When the reaction O-H* + HfCp(NMe2)3 → O-Hf(C5H5)(NMe2)2* + HNMe2 (HfCp(NMe2)3 = (cyclopentadienyl)tris(dimethylamido)hafnium) at a full inhibitor layer of 1,2,4-triazole (bound by triazole + OH* → C2H2N3* + H2O; 3.4 per nm²) on amorphous SiO2 surface with an OH density of 4.1 nm⁻² (supercell area 1.45 nm², p_gas = 10 Pa) is calculated with transition-state theory on optB88-vdW//r2SCAN+rVV10 (remark: not checked against measurements; from a constrained structure, not a true saddle; one patch of a glass that a learned potential made; the slab has a lower form; with estimated vibrations), the log10 of the rate constant from the adsorbed state in s⁻¹ at 250 °C is -7.6.